First-principles data

With MACE-MPA-0 (machine-learned potential), we obtain for LuZr3 (Pmm2) a lowest optical phonon at the zone centre (negative if imaginary) of 64.52 cm⁻¹.

With DFT-PBEsol, we obtain for Li3F2Cl (P-3m1) a lowest optical phonon at the zone centre (negative if imaginary) of 109.1 cm⁻¹, a mean electronic relative permittivity of 2.550, a long-wavelength refractive index (mean over directions) of 1.597 and a birefringence (extraordinary less ordinary index) of -0.056.

With DFT-HSE06, we obtain for CaHfSb2 (R3m) a lowest optical phonon at the zone centre (negative if imaginary) of 101.0 cm⁻¹.

With DFT-PBEsol, we obtain for tetragonal GaZn₂LiSe₄ (I4̄2m) a lowest optical phonon at the zone centre (negative if imaginary) of 68.24 cm⁻¹, a mean electronic relative permittivity of 6.744 and a long-wavelength refractive index (mean over directions) of 2.597.

Calculations on monoclinic MoHfGe₄ (C2/m) with DFT-r2SCAN yield a lowest optical phonon at the zone centre (negative if imaginary) of 126.7 cm⁻¹.

Calculations on 27R-SiC (R3m) (uniaxially strained by +1.5% along [11̄00]) with DFT-r2SCAN yield a lowest optical phonon at the zone centre (negative if imaginary) of 102.5 cm⁻¹.

Calculations on tetragonal TiMgK₂Te₄ (I4̄2m) with DFT-HSE06 yield a lowest optical phonon at the zone centre (negative if imaginary) of 50.82 cm⁻¹.

With DFT-PBEsol, we obtain for monoclinic ordered CaHf₀.₅Zr₀.₅P₂ (P2/m) (cell parameters taken from Sr₂HfZrP₄) a lowest optical phonon at the zone centre (negative if imaginary) of 76.41 cm⁻¹.